First-principles data

| compound | functional | remark | κAF at 300 K [W m⁻¹ K⁻¹] | 300 K thermal diffusivity [mm²/s] |
|---|---|---|---|---|
| melt-quenched amorphous silicon magnesium oxynitride (Si0.72Mg0.28O0.86N0.573) | r2SCAN+rVV10 | a learned potential made the glass; this method failed its lab check; its conductivities tend to be low | 1.16 | 0.545 |
| melt-quenched amorphous S0.5Ge0.35Sb0.15 | r2SCAN+rVV10 | a learned potential made the glass; this method failed its lab check; its conductivities tend to be low | 0.200 | 0.136 |
| melt-quenched amorphous Bi0.66Pb0.34O1.33 | r2SCAN+rVV10 | a learned potential made the glass; the cells have voids; this method failed its lab check; its conductivities tend to be low | 0.371 | 0.209 |
| amorphous Hf44Sc44Y12 oxide | r2SCAN+rVV10 | a learned potential made the glass; this method failed its lab check; its conductivities tend to be low | 0.888 | 0.350 |
| melt-quenched amorphous Hf0.48La0.29Al0.23O1.74 | r2SCAN+rVV10 | a learned potential made the glass; this method failed its lab check; its conductivities tend to be low | 0.752 | 0.321 |
| amorphous Sb2S3 | r2SCAN+rVV10 | a learned potential made the glass; this method failed its lab check; its conductivities tend to be low | 0.221 | 0.161 |
| amorphous Zr55Hf21Ba17Sc7 oxide | r2SCAN+rVV10 | a learned potential made the glass; this method failed its lab check; its conductivities tend to be low | 0.771 | 0.337 |
| amorphous Ta77La23 oxide | r2SCAN+rVV10 | a learned potential made the glass; this method failed its lab check; its conductivities tend to be low | 0.658 | 0.300 |
| melt-quenched amorphous Te0.89Si0.11 | r2SCAN+rVV10 | a learned potential made the glass; this method failed its lab check; its conductivities tend to be low | 0.128 | 0.117 |
| melt-quenched amorphous hafnium zirconium aluminum oxynitride (Hf0.5Zr0.34Al0.16O1.326N0.396) | r2SCAN+rVV10 | a learned potential made the glass; this method failed its lab check; its conductivities tend to be low | 0.850 | 0.342 |
| melt-quenched amorphous Ge0.4Sb0.26Se0.2Te0.14 | r2SCAN+rVV10 | a learned potential made the glass; this method failed its lab check; its conductivities tend to be low | 0.171 | 0.124 |
| melt-quenched amorphous Pb0.36Zr0.34Al0.3O1.49 | r2SCAN+rVV10 | a learned potential made the glass; this method failed its lab check; its conductivities tend to be low | 0.643 | 0.303 |
| amorphous Zn63Sn22In15 oxide | r2SCAN+rVV10 | a learned potential made the glass; this method failed its lab check; its conductivities tend to be low | 0.808 | 0.308 |
| melt-quenched amorphous silicon aluminum oxynitride (Si0.78Al0.22O0.667N0.815) | r2SCAN+rVV10 | a learned potential made the glass; this method failed its lab check; its conductivities tend to be low | 1.22 | 0.590 |
| amorphous Hf54Al23Sr23 oxynitride with 50% N | r2SCAN+rVV10 | a learned potential made the glass; this method failed its lab check; its conductivities tend to be low | 0.640 | 0.294 |
| melt-quenched amorphous lanthanum aluminum hafnium yttrium oxynitride (La0.63Al0.19Hf0.09Y0.09O0.906N0.426) | r2SCAN+rVV10 | a learned potential made the glass; this method failed its lab check; its conductivities tend to be low | 0.703 | 0.341 |
| melt-quenched amorphous Se0.53S0.35Ga0.12 | r2SCAN+rVV10 | a learned potential made the glass; this method failed its lab check; its conductivities tend to be low | 0.148 | 0.107 |
| amorphous Si72Ca17Y11 oxynitride with 20% N | r2SCAN+rVV10 | a learned potential made the glass; this method failed its lab check; its conductivities tend to be low | 0.842 | 0.423 |
| amorphous H50B20N18C12 at 2.376 g/cm³ | r2SCAN+rVV10 | a learned potential made the glass; the glass is under strong stress; this method failed its lab check; its conductivities tend to be low | 1.50 | 0.632 |
| melt-quenched amorphous Sn0.29In0.28Zr0.25Ga0.18O1.77 | r2SCAN+rVV10 | a learned potential made the glass; this method failed its lab check; its conductivities tend to be low | 0.875 | 0.351 |
| melt-quenched amorphous Se0.87As0.08S0.05 | r2SCAN+rVV10 | a learned potential made the glass; this method failed its lab check; its conductivities tend to be low | 0.135 | 0.105 |
| melt-quenched amorphous Si0.74Ba0.26O1.74 | r2SCAN+rVV10 | a learned potential made the glass; this method failed its lab check; its conductivities tend to be low | 0.630 | 0.365 |
| melt-quenched amorphous In0.64Sn0.18Zn0.13Si0.05O1.55 | r2SCAN+rVV10 | a learned potential made the glass; this method failed its lab check; its conductivities tend to be low | 0.770 | 0.309 |
| melt-quenched amorphous Al0.72Ta0.28O1.78 | r2SCAN+rVV10 | a learned potential made the glass; this method failed its lab check; its conductivities tend to be low | 0.930 | 0.399 |
| melt-quenched amorphous Pb0.46Bi0.39W0.15O1.49 | r2SCAN+rVV10 | a learned potential made the glass; this method failed its lab check; its conductivities tend to be low | 0.367 | 0.196 |
| amorphous C64Si19B17 at 2.982 g/cm³ | r2SCAN+rVV10 | a learned potential made the glass; this method failed its lab check; its conductivities tend to be low | 1.49 | 0.648 |
| melt-quenched amorphous Sb0.36Te0.34Se0.3 | r2SCAN+rVV10 | a learned potential made the glass; this method failed its lab check; its conductivities tend to be low | 0.167 | 0.137 |
| amorphous Zn46Ga23In17W14 oxide | r2SCAN+rVV10 | a learned potential made the glass; this method failed its lab check; its conductivities tend to be low | 0.683 | 0.271 |
| melt-quenched amorphous In0.65Zn0.18Ga0.11Si0.06O1.44 | r2SCAN+rVV10 | a learned potential made the glass; this method failed its lab check; its conductivities tend to be low | 0.779 | 0.307 |
| melt-quenched amorphous hafnium scandium oxynitride (Hf0.52Sc0.48O0.704N0.704) | r2SCAN+rVV10 | a learned potential made the glass; this method failed its lab check; its conductivities tend to be low | 0.853 | 0.348 |
| melt-quenched amorphous B0.45N0.45C0.1 (1.925 g/cm3) | r2SCAN+rVV10 | a learned potential made the glass; this method failed its lab check; its conductivities tend to be low | 1.32 | 0.795 |
| melt-quenched amorphous Ti0.5Ta0.3Zr0.2O2.15 | r2SCAN+rVV10 | a learned potential made the glass; this method failed its lab check; its conductivities tend to be low | 0.899 | 0.363 |